Sc6Co2Ge (Immm, no. 71) | DFT-r2SCAN | B0: 85 GPa
Dy3Ni2Ga3 (Cmcm) | DFT-r2SCAN | B0: 90 GPa
Sc5Si2Te2 (Cmce, no. 64) | DFT-r2SCAN | B0: 76 GPa
CsCl-type ScCd | DFT-r2SCAN | B0: 74 GPa
Sr6Y2Al4O15 (P2/c, no. 13) | DFT-r2SCAN | B0: 104 GPa
B20 RuGe (P213) | DFT-r2SCAN | B0: 187 GPa
Na2Ca3Al2F14 (I213) | DFT-r2SCAN | B0: 62 GPa
AgMg2GaTe4 (I-4, no. 82) | r2SCAN+rVV10 | B0: 43 GPa